First-principles data

We ran rev-vdW-DF2 on an ordered monolayer of the aminosilane C14H16F17NSi (O-H* + R-SiMe2(NMe2) → O-SiMe2R* + HNMe2, R = 1H,1H,2H,2H-perfluorodecyl) on hydroxylated rutile SnO2(110), with 4.7 terminal OH and 4.7 bridging OH per nm² (3.11 molecules per nm², 2 per cell) (remark: this kind of calculation missed its lab check; sensitive to the slab's thickness; such changes were mostly too negative) and found that its change in work function after coating, taken as the vacuum-level step with band bending neglected is 0.92 eV.

We ran r²SCAN with HSE06 band edges on Cd at the Y position in trigonal YOF (remark: a charge may not be stable; an unsure finite-size correction; the carriers may be the host's own; the host's gap may be too narrow; this method missed its lab check) and found that its (−4/−3) level relative to the valence band maximum is 6.64 eV and its (−4/−3) level's depth below the conduction band minimum is 0.00 eV.

When H interstitial in the interfacial region of Al$_2$O$_3$ on In-terminated (001) InAs (1.0 Å into the InAs from interface 2, the lower cation-terminated (001) face of InAs against Al2O3, bonded to 1 O at charge +1, bonded to 1 In at charge -1) is calculated with hybrid DFT (HSE06) (remark: one site in one model; its depth differs with its charge), the total spin magnetization in charge state -1 is 0.00 μ_B, the d$_{min}$ of the H atom (bond to In, q = -1) is 1.787 Å and the IAO charge on the hydrogen atom (q = -1) is -0.19 e.

When an O atom (neighbours Ga at 1.78 Å (which has 4 O), Ga at 1.83 Å (4 O), Zn at 2.00 Å (4 O)) in amorphous Ga-Zn mixed oxide with a molar Ga-to-Zn ratio of 1:5 (defect-free, quenched sample 1, 1 eV broadening, energy scale calibrated to ZnO's measured peak) is calculated with r²SCAN with a full core hole (remark: such values missed their lab check; a learned potential made the glass), the photon energy at which the O K-edge absorption cross section first reaches 0.25 Mb is 532.45 eV, the intensity-weighted mean energy of the O K-edge absorption (528–548 eV) is 538.97 eV, the 1st peak energy in O K-XANES (of 3 peaks) is 536.7 eV, the energy of the 2nd of 3 maxima in the oxygen K-edge X-ray absorption spectrum is 541.0 eV and the O K-edge absorption peak energy (3rd of 3 peaks) is 544.7 eV.

When the gas-phase insertion GeH4 + SiF2 → GeH3SiHF2 is calculated with transition-state theory with Eckart tunneling on ωB97M-V//ωB97X-D3(BJ) (remark: this method missed its lab check on rates; may be far slower at low pressure), the log10 of the reaction efficiency k/k$_{coll}$ at 100 °C in the high-pressure limit is -23.3, the log10 of the reaction efficiency k/k$_{coll}$ at 200 °C in the high-pressure limit is -19.1, the log10 of the reaction efficiency k/k$_{coll}$ at 300 °C in the high-pressure limit is -16.3 and the log10 of the reaction efficiency k/k$_{coll}$ at 400 °C in the high-pressure limit is -14.4.

We ran r²SCAN+rVV10//rev-vdW-DF2 on the C-covered (7.9 atoms/nm²), Al/Rh-terminated RhAl(110) surface with one F adatom added (1.01 nm² cell) (remark: the same calculation in rev-vdW-DF2 missed its lab check on clean surfaces; the surface itself rearranges; the layer rearranges into a higher form than its reference, and a lower one may exist; an adsorbed state may be short-lived; the layer has a lower arrangement that the search missed; may include a further rebuilding of the surface; the layer is metastable) and found that its adsorption energy, with more negative values meaning stronger binding is -5.92 eV and its ΔΔE_ads vs. clean surface (positive = weaker binding) is -1.37 eV.

We ran PBEsol ΔSCF on r²SCAN geometries on a Mg–vacancy defect pair (Mg$_{B}$–V$_{B}$) in h-BN in P6$_3$/mmc, No. 194 (at the measured lattice, charge -2, atom: N with 1 B at 1.46 Å, 1 N at 1.52 Å and 1 Mg at 1.95 Å, 1.0 Å from the defect) (remark: such values missed their lab check) and found that its N 1s core-electron binding energy shift (ΔCEBE) relative to the pristine lattice is -1.95 eV.

We ran rev-vdW-DF2 on the reaction TaCp2* + H* → Ta(Cp)* + CpH* on Si-terminated TaSi2(10-12) (remark: this method puts whole depositions too far uphill) and found that its Δ$_r$E for separately adsorbed species is -1.27 eV.

We ran RPBE//rev-vdW-DF2 on the reaction AlH3(N(CH3)3)* → AlH3* + N(CH3)3* on Mo(110) precovered with 14.3 Al per nm² (1.12 nm² cell) (remark: the clean surface was searched harder than the layer) and found that its ΔE$_{TS}$ relative to the clean surface (gas-phase reference for both) is 0.75 eV.

When Bi on Sc's site in ScAl7N8 in Cm (an ordered alloy) is calculated with r²SCAN with HSE06 band edges (remark: spin-orbit coupling matters here, and is left out; a charge may not be stable; the host's gap may be too narrow), the (−2/−1) level relative to the valence band maximum is 5.25 eV and the (−2/−1) level's depth below the conduction band minimum is 0.10 eV.

We ran HSE06-D3(BJ)//r²SCAN+rVV10 on the reaction In-O-H* + Sn(NMe2)4 → In-O-Sn(NMe2)3* + HNMe2 (next cycle's ligand exchange; following O-H* + InMe3 → O-InMe2* + CH4 and then O-InMe2* + H2O → O-InMe(OH)* + CH4 and then O-InMe(OH)* + H2O → O-In(OH)2* + CH4; the grafted In is bonded to one O and one OH of the surface) on (101) face of α-cristobalite (SiO$_2$) bearing 4.9 single silanols (≡Si–OH) per square nanometre (1.63 nm² cell) (remark: r2SCAN+rVV10 missed its lab check on barriers; a barrierless path may exist; a higher saddle may lie on the way; a lower path may exist; the starting surface has a lower form) and found that its activation energy from the adsorbed state is 0.55 eV, its TS energy relative to isolated reactants is -1.49 eV, its activation barrier for the reverse reaction, starting from the adsorbed products is 0.63 eV and its overall barrier height including desorption, max(E$_j$ − E$_i$) over all states i and later states j is 0.60 eV.

When an O atom (bonded to 2 Si at 1.61 to 1.62 Å with an angle of 157°; 3.3 Å from the defect's centre; 2.2 Å into the amorphous SiO2 from the interface at the C face (000-1) of 4H-SiC) at a C dangling bond (backed by three Si) with added Cl (charge 0; 0.1 Å into the 4H-SiC from the interface at the C face (000-1) of 4H-SiC) in a stack of SiO$_2$ on the (0001) and (000-1) surfaces of 4H-SiC is calculated with HSE06 ΔSCF (remark: atoms' shifts narrowly missed their lab check; one small model of the interface), the O 1s chemical shift from the average binding energy in the bulk-like region of the amorphous SiO$_2$ in the absence of the defect is -0.48 eV.

We ran DFT (r2SCAN) on Zn at the Zr position in ZrC in Fm$\bar{3}$m, No. 225 (remark: not checked against measurements) and found that its dissolution energy of Zn with elemental bulk Zn and Zr as reference states is 6.60 eV.

We ran transition-state theory on PBEsol with r²SCAN+rVV10's prefactor on a single Al adatom at a B-type step on Al(111) with 50% Zn in the edge row, at every other site (remark: the same calculation in r2SCAN+rVV10 missed its lab check on barriers; the adatom is metastable, as it's lower once it enters or rearranges the surface; the added element's arrangement is assumed; only a scale, as the barrier is under 3 kT) and found that its rate constant k(250 °C) per path for terrace hops is 3e+11 s⁻¹ and its rate constant k(400 °C) per path for terrace hops is 5.2e+11 s⁻¹.

When an O atom (bonded to 4 In; 3.39 Å from the defect) at an O vacancy with one H 2.6 Å away (charge -1; as H on metal; the missing O was bonded to 4 In; the metals nearest to the vacant site are In at 1.8 Å, In at 2.1 Å, In at 2.3 Å, In at 3.0 Å and In at 3.9 Å) in a-In$_2$O$_3$ is calculated with DFT (r2SCAN) (remark: not checked against measurements; a learned potential made the glass; it may ionize in a larger cell; metals trap two of the electrons, and in HSE06 such forms are almost never as stable as charge +1; without the cell's charged background, about 0.2 eV higher per unit of positive charge; with the core hole its sign may differ), the initial-state O 1s binding energy relative to the average for oxygen in the defect-free film is -0.40 eV and the initial-state O 1s core-level binding energy shift relative to the same atom in the defect-free structure is -0.24 eV.

We ran PBE0-D3(BJ)//ωB97X-D3(BJ) on the gas-phase dissociation Ta(CH2SiMe3)Cl4 → TaCl4 + CH2SiMe3 (remark: not checked against measurements) and found that its bond dissociation energy (BDE) at 0 K is 2.59 eV.